First-principles data

Q: What does SevenNet-0 (machine-learned potential) give for a neutral Ni-on-Pt antisite in CrPtPdNi (F222) (32-atom cell, from the pure elements)?
A: The formation energy is 0.8 eV.

Task: estimate the PBEsol result for Be1 Mn3 Se4 (P-43m) (remark: not the ground state).
Answer: magnetic moment 1.9 μB per atom

Task: estimate the PBEsol result for Ba2 O12 Os2 Pb1 Sn1 (C2).
Answer: formation energy -1.6 eV per atom

Q: What does r2SCAN give for the Al_Be defect (next to 10 Be, 1 Ni and 3 Zn) in Be6 Ni1 Zn1 (R-3m) (1 out of 24) (remark: doubtful)?
A: The substitution energy is 0.6 eV.

Task: estimate the PBEsol result for HfPtNiIn (F-43m).
Answer: lowest optical phonon at the zone centre (negative if imaginary) 74.04 cm⁻¹

Task: estimate the PBEsol result for the S_N defect in N1 O2 Sr1 Ta1 (P4mm) (1 out of 6).
Answer: substitution energy 0.1 eV

Q: What does WC give for a (10-10)-oriented 3R-silver indium oxide surface (3.8 Å thick) (remark: doubtful: it includes the strain energy of another functional's geometry)?
A: The surface energy is 1.4 J/m².

Q: What does PBEsol give for a (110)-oriented Co1 Fe2 Ni4 surface (I4/mmm) (3.5 Å thick)?
A: The surface energy is 2.7 J/m².